{"compound": "Pd5PtAu2", "space_group": "Pbam", "method": "r2SCAN", "Pt-site V_zz [×10²¹ V/m²]": 6.13, "electric field gradient asymmetry η at the platinum nucleus": 0.32, "Au-site V_zz [×10²¹ V/m²]": 0.72, "electric field gradient asymmetry η at the gold nucleus": 0.24, "Au quadrupolar coupling constant C_Q (absolute value) [MHz]": 9.56, "highest nuclear quadrupole resonance frequency of gold [MHz]": 4.83}
{"compound": "P63/mmc GaSe(0001) on top of Pm-3m CsPbF3(110)", "method": "r²SCAN+rVV10 with HSE06 band edges", "remark": "this method missed its lab check", "conduction band offset of GaSe with respect to CsPbF3 [eV]": -1.42}
{"compound": "Yb3Ge5 on GaN(000-1)", "method": "r2SCAN", "interfacial energy [J/m2]": 1.47}
{"compound": "Cs2OsCl5F", "space_group": "I4mm", "system": "189Os Mössbauer spectrum", "method": "r²SCAN+rVV10", "e²qQ for Os [mm/s]": 21.46, "Os-site V_zz [×10²¹ V/m²]": 30.1, "electric field gradient asymmetry η at the osmium nucleus": 0.00}
{"compound": "SrPt2ZnSi2", "space_group": "P-3m1", "method": "r2SCAN", "Pt-site V_zz [×10²¹ V/m²]": 13.2, "electric field gradient asymmetry η at the platinum nucleus": 0.00}
{"compound": "O12Sr3Ta4", "space_group": "Im-3, no. 204", "method": "r2SCAN", "lightness (L*)": 22, "color coordinate a*": 49, "b* coordinate in CIELAB colour space": -7, "CIELAB chroma C*": 50}
{"compound": "CrF6Nb", "space_group": "P-1, no. 2", "method": "r²SCAN+U shifted to the HSE06 gap", "direct optical absorption onset E_onset at 10 μm⁻¹ [eV]": 2.91}
{"compound": "calcium pyroselenite (CaSe2O5)", "space_group": "Pbcn, no. 60", "system": "at 300 K", "method": "r2SCAN", "lattice contribution to the thermal conductivity [W/mK]": 1.1, "lattice thermal conductivity κ_pure of isotopically pure material [W/mK]": 1.1, "phonon thermal conductivity for a grain size of 100 nm [W/mK]": 0.97, "phonon thermal diffusivity [mm²/s]": 0.54, "anharmonic phonon linewidth as a percentage of phonon frequency (weighted by heat capacity)": 3.9}